DFT results

r2SCAN predicts that MgB2GeN4 in I-42m (+1.2% uniaxial strain along [100]) has a lowest optical phonon at the zone centre (negative if imaginary) of 321.4 cm⁻¹, a mean electronic relative permittivity of 5.022 and a long-wavelength refractive index (mean over directions) of 2.241.
r2SCAN predicts that rocksalt sodium bromide (+1.12% [110]/[001] shear strain) has a lowest optical phonon at the zone centre (negative if imaginary) of 138.7 cm⁻¹.
r2SCAN gives CaSnS3 in Pnma a lowest optical phonon at the zone centre (negative if imaginary) of -43.47 cm⁻¹.
PET-OMat-S (machine-learned potential) predicts that MoSrF6 in P312 has a lowest optical phonon at the zone centre (negative if imaginary) of 57.86 cm⁻¹.
PET-OMat-S (machine-learned potential) gives SnCd2Te2Se2 in P2 (P = 6 GPa) a lowest optical phonon at the zone centre (negative if imaginary) of 31.60 cm⁻¹.
PET-OMat-S (machine-learned potential) predicts that AuAg9 in P4/mmm has a lowest optical phonon at the zone centre (negative if imaginary) of 27.43 cm⁻¹.
PET-OMat-S (machine-learned potential) predicts that Al3Cu3SeS5 in P31m has a lowest optical phonon at the zone centre (negative if imaginary) of 58.14 cm⁻¹.
r2SCAN gives Mg2HgS2Se in R3m a lowest optical phonon at the zone centre (negative if imaginary) of 34.82 cm⁻¹.